First-principles data

* Zn in place of one Si atom 0.7 Å below the Si/Ti-terminated TiSi(210) surface, axes b < c < a: rev-vdW-DF2 (remark: run without spin, though it may be magnetic) height of Zn relative to the top atomic plane of the clean surface -0.64 Å, Zn displacement from the ideal lattice site 0.04 Å, Zn–Si nearest-neighbour distance 2.39 Å, Zn–Ti nearest-neighbour distance 2.55 Å, q_Bader(Zn) -0.80 e, maximum host-atom displacement 0.07 Å